Calculated properties

The band of the bend of OH bonded to Si (mixed with the motion of the slab's own bonds; the higher in wavenumber of 2 such; one mode per cell) at the reacting site before the step O-H* + Si(nPr)Cl3 → O-Si(nPr)Cl2* + HCl on amorphous SiO2 with 4.1 OH per nm² (1.5 nm² cell) was studied in r2SCAN+rVV10 (remark: one small patch, and a learned potential made the glass; less sure, as it couples to atoms that were held), where its contribution of the assigned motion to the band equals 66 %. Within r2SCAN+rVV10, the band of the bend of OH bonded to Hf (one mode per cell) at the reacting site before the step O-H* + Si2Cl6 → O-Si(SiCl3)Cl2* + HCl (SiCl3 = trichlorosilyl) on hydroxylated (1̄11) face of monoclinic-phase HfO₂ with singly coordinated OH at 2.3 nm⁻² and bridging OH at 2.3 nm⁻² (A_cell = 1.3 nm²) is found to have a contribution of the assigned motion to the band of 79 %. Within r2SCAN+rVV10, the band of the rock of CH3 bonded to C (mixed with the skeletal bend at Mo bonded to three N and Si; skeletal bend at C bonded to three C and N; the 4th highest in wavenumber of 5 such; one mode per cell) at the reacting site after the step Si-H* + Mo(NtBu)2(NMe2)2 → Si-Mo(NtBu)2(NMe2)* + HNMe2 on H-terminated Si(100)-(2×1) (one H per dimer atom) (A_cell = 1.2 nm²) (remark: the product may have lower forms) is found to have a contribution of the assigned motion to the band of 27 %. The band of the umbrella of CH3 bonded to N (mixed with the antisymmetric deformation of CH3 bonded to Mo and Si; 2 modes per cell) at the reacting site after the step SiMe3(NMe2) → SiMe3* + NMe2* on uncovered (110) face of molybdenum (A_cell = 1.1 nm²) was studied in r2SCAN+rVV10 (remark: the product may have lower forms), where its contribution of the assigned motion to the band equals 70 %. The band of the twist of NH2 bonded to two Si (mixed with the Mo-N stretch of N bonded to Mo and Si; one mode per cell) at the reacting site after the step N-H* + MoF6 → N-MoF5* + HF on β-Si₃N₄(0001) (NH₂: 6.0 nm⁻², NH: 6.0 nm⁻²) (A_cell = 1.5 nm²) was studied in r2SCAN+rVV10 (remark: other bonds also changed, which the equation doesn't show; the product may have lower forms), where its contribution of the assigned motion to the band equals 55 %. The band of the umbrella of CH3 bonded to C (mixed with the scissor of CH2 bonded to C and two Ru; 2 modes per cell) at the reacting site after the step ZnEt2 → ZnEt* + Et* on Ru(0001) surface with a (2×2) overlayer of O in hcp hollows at 0.25 ML coverage (A_cell = 1.0 nm²) was studied in r2SCAN+rVV10 (remark: the product may have lower forms), where its contribution of the assigned motion to the band equals 67 %.